glassy Al2O3-K2O-SiO2-SrO (molar ratio 44.6:20.7:26.4:8.3) was studied in r2SCAN+rVV10 (remark: a learned potential made the glass; this method failed its lab check; its conductivities tend to be low), where its Allen–Feldman thermal conductivity κAF at T = 600 K equals 0.887 W m-1 K-1.
Within r2SCAN+rVV10, amorphous Zr57Mg43 oxide (remark: a learned potential made the glass; this method failed its lab check; its conductivities tend to be low) is found to have an Allen–Feldman thermal conductivity κAF at T = 600 K of 1.23 W m-1 K-1.